Simulation summary

MgTi$_{4}$O$_{8}$ (No. 216), (0 0 1) surface plane, 4.2 Å film
functional: PET-OMat-S (machine-learned potential)
surface energy γ: 0.65 J m⁻²

Ba$_{5}$Sr$_{2}$Au$_{2}$ (No. 164), (11$\bar{2}$0) surface plane, 4.5 Å film
functional: r2SCAN meta-GGA
surface energy γ: 0.41 J m⁻²

AlGeP (No. 156), (11$\bar{2}$0) surface plane, 5.9 Å film
functional: TM
remark: doubtful: it includes the strain energy of another functional's geometry
surface energy γ: 1.08 J m⁻²

PrTlTe$_{2}$ (No. 166), (11$\bar{2}$0) surface plane, 4.5 Å film
functional: PET-OMat-S (machine-learned potential)
surface energy γ: 0.30 J m⁻²

Sc4ZrRu5 (P4/mmm), (110) surface, 4.5 Å film
functional: MACE-MPA-0 (machine-learned potential)
surface energy γ: 1.73 J m⁻²

MgYNiCu (No. 216), (1 1 0) surface plane, 6.9 Å film
functional: HSE06 hybrid DFT
remark: doubtful: it includes the strain energy of another functional's geometry
surface energy γ: 1.07 J m⁻²

Ni$_{5}$Zn$_{2}$As (No. 139), (1 0 0) surface plane, 7.2 Å film
functional: PET-OMat-S (machine-learned potential)
surface energy γ: 1.58 J m⁻²

CsNaPo (No. 129), (1 0 0) surface plane, 5.4 Å film
functional: r2SCAN meta-GGA
surface energy γ: 0.23 J m⁻²

MgAg$_{3}$ (No. 194), (0001) surface plane, 4.7 Å film
functional: PET-OMat-S (machine-learned potential)
surface energy γ: 0.75 J m⁻²

TaNb4Mn5 (P4/mmm), (101) surface, 11.9 Å film
functional: r2SCAN+SOC
remark: doubtful: it includes the strain energy of another functional's geometry
surface energy γ: 3.47 J m⁻²

LaTaO$_{4}$ (lanthanum tantalate) (No. 88), (0 0 1) surface plane, 8.6 Å film
functional: PET-OMAD-S (machine-learned potential)
surface energy γ: 0.41 J m⁻²

MgScRhPd (No. 216), (1 1 0) surface plane, 11.2 Å film
functional: vdW-DF3-opt1
remark: doubtful: it includes the strain energy of another functional's geometry
surface energy γ: 1.59 J m⁻²

Ni$_{2}$AuSn$_{2}$Sb$_{2}$ (No. 166), (10$\bar{1}$1) surface plane, 11.0 Å film
functional: DFT (PBEsol)
surface energy γ: 0.71 J m⁻²

ScAg$_{8}$ (No. 139), (1 1 0) surface plane, 18.3 Å film
functional: PET-OMat-S (machine-learned potential)
surface energy γ: 0.75 J m⁻²

Pd3Se2 (R32), (0001) surface, 10.4 Å film
functional: DFT (PBEsol)
surface energy γ: 1.16 J m⁻²

Ni$_{3}$Si$_{4}$ (No. 12), (0 1 0) surface plane, 7.2 Å film
functional: AM05
remark: doubtful: it includes the strain energy of another functional's geometry
surface energy γ: 2.06 J m⁻²

Pd$_{3}$AsSe (No. 12), (0 0 1) surface plane, 12.8 Å film
functional: HSE06 hybrid DFT
remark: doubtful: it includes the strain energy of another functional's geometry
surface energy γ: 0.46 J m⁻²

FrZnI$_{3}$ (No. 36), (0 1 0) surface plane, 14.7 Å film
functional: mBEEF
remark: doubtful: it includes the strain energy of another functional's geometry
surface energy γ: 0.07 J m⁻²

RaSr$_{2}$F$_{6}$ (No. 139), (1 0 0) surface plane, 8.4 Å film
functional: r2SCAN meta-GGA
surface energy γ: 0.52 J m⁻²

CsAuF$_{6}$ (cesium hexafluoroaurate) (No. 166), (11$\bar{2}$0) surface plane, 4.0 Å film
functional: HSE06 hybrid DFT
surface energy γ: 0.07 J m⁻²

K$_{2}$Pb$_{2}$Ge$_{2}$O$_{7}$ (No. 147), (10$\bar{1}$0) surface plane, 15.0 Å film
functional: r2SCAN meta-GGA
surface energy γ: 0.67 J m⁻²

Sc$_{5}$GeTe$_{5}$ (No. 12), (1 0 0) surface plane, 12.1 Å film
functional: DFT-LDA
remark: doubtful: it includes the strain energy of another functional's geometry
surface energy γ: 1.12 J m⁻²

Hg$_{2}$As$_{3}$Br (No. 15), (1 1 0) surface plane, 12.1 Å film
functional: MACE-MPA-0 (machine-learned potential)
surface energy γ: 0.16 J m⁻²

ordered Mg$_{0.5}$Cd$_{0.5}$S (No. 115), (1 0 0) surface plane, 10.2 Å film
functional: DFT (PBEsol)
surface energy γ: 0.53 J m⁻²